Simulation summary

Q: What does PET-MAD-S 1.6 (machine-learned potential) give for Sr2Si3Al5 in P-4m2?
A: The lowest optical phonon at the zone centre (negative if imaginary) is 73.44 cm⁻¹.

Task: estimate the BEEF-vdW result for SiC in Cmmm (under an applied pressure of 6 GPa).
Answer: lowest optical phonon at the zone centre (negative if imaginary) 246.8 cm⁻¹